Computed values

hexagonal LiO (P63/mmc), (11-20) surface, 6.3 Å film by HSE06@PBE -> ionization energy 5.73 eV
indium(III) phosphide, slab model of the (110) surface, about 8 Å thick, with N for the outermost P by DFT (LDA) -> ionization energy 5.19 eV
wurtzite CdSe (P63mc), (10-10) surface, 11.4 Å film by DFT-PBEsol -> ionization energy 5.73 eV; vs experimental value: CdSe (wurtzite, P63mc): ionisation energy = 6.62 eV (photothreshold)
Sr2ZrTiO6 (I4/m), (100) surface, 11.2 Å film by DFT-PBE -> ionization energy 6.23 eV
ordered Sc2Se0.5S2.5, atomically thin sheet by DFT (LDA) (remark: doubtful) -> ionization energy 6.80 eV
Ba2Mn2OSe2F2 (No. 139), (100)-oriented surface, 4.2 Å film by DFT-PBEsol -> ionization energy 4.11 eV
hafnium tin selenide (HfSnSe4) (No. 12), atomically thin sheet, 2 layers by vdW-DF-C09 -> ionization energy 5.87 eV
α-mercurous molybdate, atomically thin sheet, 1 layer by rev-vdW-DF2 -> ionization energy 7.25 eV
germanium monosulfide, atomically thin sheet by SCAN -> ionization energy 4.64 eV
M'-yttrium tantalate (No. 13), (010)-oriented surface, 10.8 Å film by DFT-PBEsol -> ionization energy 7.62 eV
ordered AlSe0.5S0.5, atomically thin sheet by DFT (LDA) -> ionization energy 6.26 eV
In3AlN4 (P3m1), (11-20) surface, 8.6 Å film by DFT-PBE -> ionization energy 5.37 eV